{"formula": "NaAgAl2S4", "sg": "I-4", "case": "+2% biaxial strain in the (001) plane", "xc": "HISS", "remark": "without LO-TO splitting", "highest Γ-point phonon frequency [cm^-1]": 458}
{"formula": "Rb2TiCl4Br2", "sg": "#139", "case": "+2.4% (001) biaxial strain, out-of-plane dimension fixed", "xc": "DFT-HSE06", "remark": "without LO-TO splitting", "highest Γ-point phonon frequency [cm^-1]": 333}